Calculated properties

| Crystal | Symmetry | Functional | Heat of formation [eV per atom] | experimental value |
|---|---|---|---|---|
| lanthanum vanadium oxide (La3V4O12) | P4_2/mmc, no. 131 | r²SCAN | -3.17 | - |
| ZnSb2Te4 | Fd-3m | HSEsol | -0.15 | - |
| La3NiAlSe7 | P63 | r²SCAN | -1.76 | - |
| lanthanum gold indium oxide (LaAu2InO4) | P-1, no. 2 | r²SCAN | -1.75 | - |
| indium rhodium titanium oxide (InRhTiO5) | P2_1/c, no. 14 | r²SCAN | -2.08 | - |
| Ti-Hg compound TiHg2 | P6/mmm, no. 191 | r2SCAN+D4 | 0.04 | - |
| AsIn2N | P3, no. 143 | r2SCAN+rVV10 | -0.16 | - |
| yttrium aluminum oxide (YAlO3) | Imma, no. 74 | r²SCAN | -3.61 | YAlO3 (perovskite, Pnma): formation enthalpy -1813.4 kJ/mol (298 K) |
| CO2Ti2 | C2/c, no. 15 | r2SCAN+rVV10 | -2.16 | - |
| sodium calcium selenide (NaCa2Se) | P4/nmm, no. 129 | r²SCAN | -1.07 | - |
| Sr-Co-Pd compound SrCoPd | C2/m, no. 12 | r²SCAN | -0.36 | - |
| thallium scandium oxide (Tl3ScO3) | C2/m, no. 12 | r²SCAN | -1.69 | - |
| indium zirconium tantalum nitride (InZrTaN4) | P4_122, no. 91 | r²SCAN | -1.00 | - |
| Fe-Pd-Pt compound Fe4Pd3Pt9 | R3m, no. 160 | r²SCAN | -0.27 | - |
| sodium copper oxide (Na3Cu4O8) | C2/m, no. 12 | r²SCAN | -0.96 | - |
| barium nickel titanium oxide (BaNiTiO4) | I4/mmm, no. 139 | r2SCAN+U | -2.61 | - |